rev-vdW-DF2 run on reaction Ru(dmbd)(CO)3* → Ru(CH3C(CH2)C(CH2)CH2)(CO)3* + H* on Ru(10-15) precovered with 1.2 dmbd per nm², 1.69 nm² cell, dmbd: 2,3-dimethylbutadiene (remark: this method missed its lab check on clean surfaces' barriers) finished: transition-state level on the energy profile, with the gas-phase reactant as zero = -3.47 eV
optB88-vdW//rev-vdW-DF2 run on Si2H6* → SiH3SiH2* + H* on Mo(321) precovered with 6.3 I/nm², 1.11 nm² cell (remark: the same calculation in rev-vdW-DF2 missed its lab check on clean surfaces' barriers; the layer rearranges into a higher form than its reference, and a lower one may exist; the saddle is mainly another motion than the bond's breaking) finished: transition-state level on the energy profile, with the gas-phase reactant as zero = -1.05 eV
rev-vdW-DF2 run on reaction Rh(C2H4)2(Cp)* → Rh(cyclo[CCHCHCHCH])(C2H4)2* + H* on Rh(211) precovered with 7.9 O per nm², 1.78 nm² cell (remark: this method missed its lab check on clean surfaces' barriers; the barrier may be too high, as the path starts above the reactants' lowest state) finished: transition-state level on the energy profile, with the gas-phase reactant as zero = -0.02 eV
r2SCAN+rVV10//rev-vdW-DF2 run on decomposition of adsorbed Ir(CH2CHCH2)(CO)3 to adsorbed Ir(CH2CHCH2)(CO)2 and CO over the iridium (111) surface with 5.6 preadsorbed CO per square nanometer, 1.61 nm² cell (remark: the same calculation in rev-vdW-DF2 missed its lab check on clean surfaces' barriers; the barrier may be far too high, as the path may not begin at the reactant's lowest pose) finished: transition-state level on the energy profile, with the gas-phase reactant as zero = -3.08 eV